Computed values

Task: estimate the PET-MAD-S 1.6 (machine-learned potential) result for Rb2LiAlF6 (P-3m1) ((11-20) plane strained biaxially by -3%).
Answer: energy relative to the unstrained cell 6.956 meV/atom and mean in-plane stress, positive in tension -2.676 GPa

Task: estimate the r²SCAN+D3(BJ) result for montroydite (HgO) (Pnma) ([100]–[001] shear strain: +2.25%).
Answer: energy relative to the unstrained cell 0.287 meV/atom and shear stress 0.251 GPa

Task: estimate the PET-OMat-S (machine-learned potential) result for Sr2Ru2NiIrAs4 (C222) ((010) plane strained biaxially by -3.6%).
Answer: energy relative to the unstrained cell 22.19 meV/atom and mean in-plane stress, positive in tension -5.260 GPa

Task: estimate the r²SCAN result for moganite (SiO2) ((010) plane strained biaxially by +0.5%).
Answer: energy relative to the unstrained cell 0.176 meV/atom and mean in-plane stress, positive in tension 0.434 GPa

Task: estimate the PET-MAD-S 1.6 (machine-learned potential) result for ordered GaP0.8Sb0.2 (Imm2) ((100) plane strained biaxially by +1%).
Answer: energy relative to the unstrained cell 2.106 meV/atom and mean in-plane stress, positive in tension 1.522 GPa

Q: What does r²SCAN give for K4ZnSb2 (R-3m) ((10-10) plane strained biaxially by -2%)?
A: The energy relative to the unstrained cell is 3.548 meV/atom and the mean in-plane stress, positive in tension is -0.663 GPa.

Q: What does CHGNet 0.3.0 (machine-learned potential) give for Cu2In (C2/c) ((010)-plane biaxial strain: +2.4%, cell clamped out of plane)?
A: The energy relative to the unstrained cell is 8.950 meV/atom and the mean in-plane stress, positive in tension is 3.728 GPa.

Q: What does r²SCAN give for HgZn2Te3 (P3m1) (+3.6% shear strain between [1-100] and [11-20])?
A: The energy relative to the unstrained cell is 2.747 meV/atom and the shear stress is 0.794 GPa.

Q: What does PBEsol give for 10H-ZnS (P63mc) (+1.5% biaxial strain in the (11-20) plane, other dimensions held)?
A: The energy relative to the unstrained cell is 4.800 meV/atom and the mean in-plane stress, positive in tension is 2.590 GPa.

Task: estimate the r²SCAN result for SrMgSe2 (R-3m) ((0001)-plane biaxial strain: +1.5%, cell clamped out of plane).
Answer: energy relative to the unstrained cell 4.181 meV/atom and mean in-plane stress, positive in tension 1.787 GPa

Task: estimate the r²SCAN result for Zn2STe (R3m) (+5.4% shear strain between [0001] and [1-100]).
Answer: energy relative to the unstrained cell 5.580 meV/atom and shear stress 1.400 GPa

Task: estimate the LDA result for InGa2P2Sb (Imm2) (uniaxially strained by -1.5% along [010]).
Answer: energy relative to the unstrained cell 1.836 meV/atom and uniaxial stress, positive in tension -1.608 GPa

Q: What does r²SCAN give for Be2Mg2Se3Te (R3m) (-1% uniaxial strain along [1-100])?
A: The energy relative to the unstrained cell is 0.479 meV/atom and the uniaxial stress, positive in tension is -0.668 GPa.

Q: What does PET-OMat-S+D3(BJ) (machine-learned potential) give for Ag2HgGeTe4 (I-42m) ((100)-plane biaxial strain: +1.5%, cell clamped out of plane)?
A: The energy relative to the unstrained cell is 4.007 meV/atom and the mean in-plane stress, positive in tension is 1.290 GPa.

Task: estimate the PBEsol+D3(BJ) result for ordered In0.5Ga0.5P0.5Sb0.5 (Pmm2) (under uniaxial strain of +3% in the [100] direction, other dimensions fixed).
Answer: energy relative to the unstrained cell 7.201 meV/atom and uniaxial stress, positive in tension 2.872 GPa

Task: estimate the PET-MAD-S 1.6 (machine-learned potential) result for Na2LiTlI4 (Cmmm) (+1% biaxial strain in the (010) plane).
Answer: energy relative to the unstrained cell 0.794 meV/atom and mean in-plane stress, positive in tension 0.367 GPa

Task: estimate the PBEsol result for Ba3As2P4N8O6 (P-1) (+2.4% uniaxial strain along [001]).
Answer: energy relative to the unstrained cell 3.497 meV/atom and uniaxial stress, positive in tension 3.442 GPa

Q: What does r²SCAN+SOC give for Y2BiO2 (I4/mmm) (+1.5% uniaxial strain along [100]) (remark: doubtful)?
A: The energy relative to the unstrained cell is 0.689 meV/atom.

Task: estimate the rigid-ion Morse (force field) result for titanite-type CaGe2O5 (C2/c) ((001) plane strained biaxially by +2%).
Answer: energy relative to the unstrained cell 6.860 meV/atom and mean in-plane stress, positive in tension 4.469 GPa

Q: What does PET-OMAD-S (machine-learned potential) give for KHg2InSe4 (I222) ([100]–[010] shear strain: +1.5%)?
A: The energy relative to the unstrained cell is 0.235 meV/atom and the shear stress is 0.176 GPa.

Q: What does WC give for ordered Mg0.25Cd0.75S0.75Se0.25 (P3m1) ((0001) plane strained biaxially by +1.2%)?
A: The energy relative to the unstrained cell is 2.031 meV/atom and the mean in-plane stress, positive in tension is 1.022 GPa.

Task: estimate the r²SCAN result for ThO2 (Fm-3m) (-2.25% uniaxial strain along [111]).
Answer: energy relative to the unstrained cell 5.063 meV/atom and uniaxial stress, positive in tension -4.809 GPa

Task: estimate the optB88-vdW result for Cs2HfCl4Br2 (C2/m) (+3% biaxial strain in the (100) plane).
Answer: energy relative to the unstrained cell 5.236 meV/atom and mean in-plane stress, positive in tension 0.800 GPa

Task: estimate the r²SCAN result for CaIrO3-type MgSiO3 (under uniaxial strain of +2% in the [010] direction, other dimensions fixed).
Answer: energy relative to the unstrained cell 4.317 meV/atom and uniaxial stress, positive in tension 8.399 GPa